face-centered cubic palladium, at 10 GPa
functional: PBE
density of states within about 0.2 eV of the Fermi level: 2.138 states/eV per atom
mean Fermi velocity: 2.907 10⁵ m/s
Drude plasma energy (mean over directions): 7.377 eV
resistivity times mean free path, ρλ (mean over directions): 4.164 10⁻¹⁶ Ω m²
observed: Pd (Fm-3m) at ambient pressure: plasma energy = 6.5 eV (crystalline, Drude fit)

ordered Nb₀.₅Ta₀.₅C in P4/nmm
functional: PET-OMAD-S (machine-learned potential)
remark: without LO-TO splitting
top optical phonon: 622 cm-1

germanium carbide (GeC) in R3̄m
functional: GFN1-xTB (tight binding)
volume: 12.9 Å³/atom

CdZn₂S₃ in P3m1
functional: GW (G0W0@PBE)
calculated band gap: 2.51 eV